Simulation summary

Task: estimate the r2SCAN result for Ba2SrTi3O9 (space group Amm2).
Answer: m_e* 0.72 m_0

Q: What does PBEsol+D3(BJ) give for CH3Br (space group No. 36)?
A: The m_e* is 0.78 m_0.

Q: What does r²SCAN+rVV10 give for PbHg2S2Se (space group No. 5)?
A: The m_e* is 0.39 m_0.

Q: What does PBEsol give for YScInN3 (space group No. 44) (uniaxial [001] strain of -0.75%)?
A: The m_e* is 0.38 m_0.

Q: What does HSE06 give for GeBr2 (space group P63mc)?
A: The m_e* is 0.37 m_0.

Task: estimate the LDA result for NaAl2S3I (space group No. 8).
Answer: m_e* 0.35 m_0

Q: What does GLLB-SC give for Ba2AlGaSn2H2 (space group No. 156) (uniaxial [0001] strain of +2.25%)?
A: The m_e* is 0.06 m_0.

Task: estimate the rev-vdW-DF2 result for MoH3F3 (space group No. 160).
Answer: m_e* 2.61 m_0

Task: estimate the HSE06+D3(BJ) result for C14H14N4O4 (space group P-1) (at 4 GPa) (remark: doubtful).
Answer: m_e* 1.90 m_0

Q: What does GLLB-SC give for trilithium tantalate (Li3TaO4) (space group No. 31) (under an applied pressure of 5 GPa)?
A: The m_e* is 1.18 m_0.

Task: estimate the rVV10 result for C16H8F4I2N2O2 (space group P-1).
Answer: m_e* 1.58 m_0

Task: estimate the r2SCAN result for La2YIn3Se6 (space group No. 12).
Answer: m_e* 0.74 m_0

Task: estimate the GLLB-SC result for Mo2O2ICl7 (space group P1) (at 1 GPa).
Answer: m_e* 1.61 m_0

Q: What does r2SCAN give for Cd3Zn5S6Te2 (space group No. 156)?
A: The m_e* is 0.16 m_0.

Q: What does PBEsol give for LiTiNO (space group Pmmn) (remark: doubtful)?
A: The m_e* is 0.82 m_0.

Q: What does rev-vdW-DF2 give for Se (space group C2/c)?
A: The m_e* is 0.63 m_0.